First-principles data

WC gives Cd$_{3}$S$_{2}$Se (space group P6$_{3}$mc, #186) (remark: doubtful: it includes the strain energy of another functional's geometry) a formation energy per atom of -0.6 eV/atom.
r2SCAN+rVV10 predicts that BaCd2O3 (space group Immm) has a CBM effective mass of 0.23 mₑ.
DFT (r2SCAN) predicts that CaGa$_{2}$SiN$_{4}$ (space group I$\bar{4}$2m, #121) has an a of 4.913 Å, a length of lattice vector c of 7.742 Å, a crystal density of 4.685 g cm⁻³, an avg. NN distance r$_{NN}$ of 1.874 Å, a shortest Ga–neighbor distance in the first coordination shell of 1.990 Å and a largest Ga–ligand distance in the first coordination shell of 1.990 Å.
PBEsol+DMFT gives L12 PtNi$_{3}$ (+1.5% biaxial strain in the (001) plane) a maximum long-time d-shell magnetic moment in the paramagnetic phase of 0.352 Bohr magnetons, a largest instantaneous d-shell magnetic moment of 1.059 Bohr magnetons and a quasi-particle mass in units of the bare band mass of 2.053.
HSE12s gives W$_{3}$Ru (space group Pm$\bar{3}$n, #223) a calculated band gap E$_{g}$ of 0.0 eV.
DFT-PBEsol predicts that ReFePt (space group P3m1, #156) (remark: not the ground state) has a volume of 13 Å3/atom.
DFT (LDA) gives CrB-type yttrium monosilicide a near-Fermi-level density of states (DOS, window half-width ≈ 0.2 eV) of 0.528 states/eV per atom and a mean Fermi velocity ⟨v$_{F}$⟩ of 4.321 10⁵ m/s.
DFT-PBEsol predicts that Ag$_{2}$HgO$_{4}$ (space group I4$_{1}$/a, #88) (remark: doubtful: two programs disagree under PBEsol) has a CBM effective mass of 2.80 mₑ.
PET-MAD-S 1.6 (machine-learned potential) gives MoN2 (space group P-6m2) (at 10 GPa) a lattice thermal conductivity (κ$_{xx}$ + κ$_{yy}$ + κ$_{zz}$)/3 at 300 K of 231.8 W m⁻¹ K⁻¹, a phonon thermal conductivity perpendicular to the c-axis at 300 K of 227.3 W m⁻¹ K⁻¹, a κ$_{L}$,c(300 K) of 240.9 W m⁻¹ K⁻¹ and a direction-averaged lattice contribution to the thermal conductivity at 300 K with every element isotopically pure of 329.4 W m⁻¹ K⁻¹.
DFT (LDA) gives In$_{3}$AlSb$_{2}$As$_{2}$ (space group R3m, #160) (-1.2% biaxial strain in the (0001) plane) a near-Fermi-level density of states (DOS, window half-width ≈ 0.2 eV) of 0.038 states/eV per atom.
DFT (LDA) predicts that Ti$_{2}$Rh$_{4}$Ni$_{2}$B (space group I4/mmm, #139) has a near-Fermi-level density of states (DOS, window half-width ≈ 0.2 eV) of 0.651 states/eV per atom.
AM05 predicts that ScGaAl$_{2}$N$_{4}$ (space group Cmmm, #65) (at 12 GPa) has a calculated lowest direct band-gap energy E$_{dir}$ of 2.189 eV.
DFT (r2SCAN) predicts that HfAlC$_{2}$ (space group P4/mmm, #123) has an elastic modulus C$_{13}$ of 119.5 GPa, an elastic modulus C$_{33}$ of 367.4 GPa, an elastic modulus C$_{44}$ of 95.75 GPa, a Poisson's ratio (Voigt–Reuss–Hill average) of 0.268, a polycrystalline longitudinal sound velocity of 6.643 km s⁻¹ and a polycrystalline shear wave velocity of 3.741 km s⁻¹.
PET-OMat-S (machine-learned potential) gives In$_{5}$N$_{3}$Sb$_{2}$ (space group R$\bar{3}$m, #166) a bulk modulus K of 70 GPa.
DFT (r2SCAN) predicts that Ru$_{4}$NiPdAl$_{4}$ (space group Amm2, #38) has a mean Pd–neighbor distance (14 nearest neighbors) of 2.782 Å.
r2SCAN-L gives Sc$_{2}$S (space group P4/nmm, #129) (+1.5% biaxial strain in the (100) plane) a near-Fermi-level density of states (DOS, window half-width ≈ 0.2 eV) of 0.786 states/eV per atom, an E$_{strained}$ − E$_{unstrained}$ of 3.078 meV per atom and a mean biaxial stress (tension positive) of 1.774 GPa.
DFT-PBEsol gives Ag$_{2}$ZnSiSe$_{3}$S (space group Pmn2$_{1}$, #31) (remark: doubtful) an average electronic part of the relative permittivity of 7.944 and a long-wavelength index of refraction (isotropic average) of 2.819.
hybrid DFT (HSE06) predicts that Ni$_{3}$Ag$_{2}$Bi (space group P$\bar{6}$m2, #187) has a volume of 17 Å3/atom.
DFT (LDA) predicts that Ti2PtAl3 (space group Cmmm) has a volume of 15 Å3/atom.
hybrid DFT (HSE06) gives V$_{6}$AgNi (space group Pm$\bar{3}$, #200) (remark: without LO-TO splitting) a highest Γ-point phonon frequency of 295 1/cm.
DFT (r2SCAN) gives SrAcGaO$_{4}$ (space group I4mm, #107) a volume of 14 Å3/atom.
DFT (r2SCAN) predicts that In$_{2}$Ga$_{2}$AsP$_{2}$Sb (space group P2, #3) (at 1.5 GPa) has an a of 5.832 Å, a b-axis length of 5.890 Å, a length of lattice vector c of 5.845 Å, a crystal density of 5.191 g cm⁻³, an avg. NN distance r$_{NN}$ of 2.473 Å and a shortest As–neighbor distance in the first coordination shell of 2.481 Å.
optB86b-vdW predicts that Ta$_{2}$NbC$_{2}$Si (space group I4mm, #107) has a near-Fermi-level density of states (DOS, window half-width ≈ 0.2 eV) of 0.255 states/eV per atom.
HSE06+D3(BJ) gives ZrSn$_{2}$S$_{4}$Se$_{2}$ (space group Cm, #8) (-0.75% biaxial strain in the (010) plane) a lowest zone-center optical phonon frequency (negative if imaginary) of 41.22 1/cm.
DFT-PBEsol gives IrIn$_{6}$ (space group P4/mmm, #123) (+3% biaxial strain in the (110) plane, other dimensions held) a near-Fermi-level density of states (DOS, window half-width ≈ 0.2 eV) of 0.493 states/eV per atom and a mean biaxial stress (tension positive) of 3.212 GPa.
DFT-PBEsol predicts that B19 TiPd (+2.4% biaxial strain in the (100) plane, other dimensions held) has a near-Fermi-level density of states (DOS, window half-width ≈ 0.2 eV) of 1.221 states/eV per atom, a mean Fermi velocity ⟨v$_{F}$⟩ of 2.784 10⁵ m/s, an E$_{strained}$ − E$_{unstrained}$ of 17.64 meV per atom and a mean biaxial stress (tension positive) of 7.822 GPa.
r2SCAN+D3(BJ)-ATM gives cubic K$_{2}$LiAlH$_{6}$ a volume of 11 Å3/atom.
HSE03 predicts that In$_{2}$Ga$_{2}$N$_{3}$As (space group Pmm2, #25) (+2.4% biaxial strain in the (010) plane) has a calculated band gap E$_{g}$ of 0.0 eV.
hybrid DFT (HSE06) gives BaAgZn$_{2}$ (space group R3m, #160) a calculated band gap E$_{g}$ of 0.0 eV.
HSE06+D3(BJ) gives ZrVS$_{4}$ (space group Cm, #8) (remark: without LO-TO splitting) a highest Γ-point phonon frequency of 407 1/cm.
r2SCAN+rVV10 gives BeCu$_{2}$GeSe$_{4}$ (space group I$\bar{4}$2m, #121) a formation energy per atom of -0.4 eV/atom.
SevenNet-0 (machine-learned potential) gives ZrCuSi (space group P$\bar{6}$m2, #187) a bulk modulus K of 124 GPa.